First-principles data

LiYTe2 (#166); PET-MAD-S 1.6 (machine-learned potential); lowest zone-centre optic mode frequency (negative when imaginary) 93.29 cm^-1
SrZn2GaSi (I4mm), +2.4% uniaxial strain along [100]; hybrid DFT (HSE06); lowest zone-centre optic mode frequency (negative when imaginary) 80.19 cm^-1
CsRbLi2Se2 (#99); PET-MAD-S 1.6 (machine-learned potential); lowest zone-centre optic mode frequency (negative when imaginary) 60.03 cm^-1; mean κ_lat (T = 300 K) 1.291 W/m·K; κL perpendicular to c at 300 K 1.625 W/m·K; c-axis phonon thermal conductivity κph at T = 300 K 0.623 W/m·K; isotopically pure lattice thermal conductivity κ_pure at 300 K, averaged over x, y and z 1.305 W/m·K
TiRhPtAu (#47); hybrid DFT (HSE06); lowest zone-centre optic mode frequency (negative when imaginary) 51.16 cm^-1
Ba2SrCaS4 (Cmmm); DFT (r2SCAN); lowest zone-centre optic mode frequency (negative when imaginary) 73.75 cm^-1; average high-frequency dielectric constant 4.422; directionally averaged long-wavelength refractive index 2.103
CrTiCN (#160), at 7.5 GPa; DFT (r2SCAN); lowest zone-centre optic mode frequency (negative when imaginary) 216.8 cm^-1
Al5Sb3As2 (#8), biaxially strained by +2.25% in the (001) plane, cell otherwise fixed; DFT (PBEsol); lowest zone-centre optic mode frequency (negative when imaginary) 60.09 cm^-1
Pd2ZnAl (#123); PET-OMat-S (machine-learned potential); lowest zone-centre optic mode frequency (negative when imaginary) 96.84 cm^-1
CdSnZn2Te4 (#82), ε_[001] = -0.75%, uniaxial; hybrid DFT (HSE06); lowest zone-centre optic mode frequency (negative when imaginary) 32.15 cm^-1
Sn6SiO8 (#216), at 7.5 GPa; MACE-MPA-0 (machine-learned potential); lowest zone-centre optic mode frequency (negative when imaginary) 14.22 cm^-1
Ba3Mg2As4 (#12), at 6 GPa; SOGGA; lowest zone-centre optic mode frequency (negative when imaginary) 70.62 cm^-1
LiAlSiSe4 (#82); hybrid DFT (HSE06); lowest zone-centre optic mode frequency (negative when imaginary) 77.44 cm^-1
HfTiAl2 (#123), sheared by +3% between the [001] and [110] axes; DFT (r2SCAN); lowest zone-centre optic mode frequency (negative when imaginary) 212.9 cm^-1
CaLaIr (#156); DFT (r2SCAN); lowest zone-centre optic mode frequency (negative when imaginary) 85.56 cm^-1
Cd2Sn2AsP3 (#5); DFT (LDA); lowest zone-centre optic mode frequency (negative when imaginary) 54.30 cm^-1
BaSr3Sn4O12 (P4/mmm); DFT (PBEsol); lowest zone-centre optic mode frequency (negative when imaginary) 49.68 cm^-1; average high-frequency dielectric constant 4.475; directionally averaged long-wavelength refractive index 2.115; ne − no -0.003
TeI3 (#8), keeping the TeBr3 lattice; r²SCAN+D3(BJ); lowest zone-centre optic mode frequency (negative when imaginary) 37.09 cm^-1
SnSi3 (#8), biaxially strained by +3% in the (001) plane, cell otherwise fixed; SevenNet-0 (machine-learned potential); lowest zone-centre optic mode frequency (negative when imaginary) 65.58 cm^-1
orthorhombic MgSiN2 (Pna21), +2.25% biaxial strain in the (100) plane, other dimensions held; DFT (r2SCAN); lowest zone-centre optic mode frequency (negative when imaginary) 220.6 cm^-1; average high-frequency dielectric constant 4.142; directionally averaged long-wavelength refractive index 2.035
Pd3Cu (#194); DFT (PBEsol); lowest zone-centre optic mode frequency (negative when imaginary) 77.24 cm^-1; ρab (phonon-limited, 300 K) 9.467 μΩ cm; phonon-induced electrical resistivity in the c direction at 300 K 22.55 μΩ cm; λep 0.290; electron mean free path λ (300 K) 9.344 nm
InGa3P3Sb (P3m1), at 1 GPa; DFT (r2SCAN); lowest zone-centre optic mode frequency (negative when imaginary) 43.96 cm^-1
CaAg2 (Imma), +3% biaxial strain in the (010) plane; DFT (PBEsol); lowest zone-centre optic mode frequency (negative when imaginary) 58.26 cm^-1
chlorosilane (#36), at 4 GPa; vdW-DF-cx; lowest zone-centre optic mode frequency (negative when imaginary) 81.01 cm^-1
V2MoN3 (#155); hybrid DFT (HSE06); lowest zone-centre optic mode frequency (negative when imaginary) 323.2 cm^-1